* Ga4As2BrCl [Pm]: GGA-PBEsol average distance between Cl and its 3 nearest neighbours 2.554 Å, average distance between Br and its 3 nearest neighbours 2.654 Å
* Cd3F2Br2Cl2 [Fmmm]: GGA-PBEsol average distance between Cl and its 3 nearest neighbours 2.616 Å